Computed values

[DFT-HSE06] Ta5V (space group P4/mmm), -1.5% uniaxial strain along [110] (remark: without LO-TO splitting): ω_max(Γ) = 222 cm^-1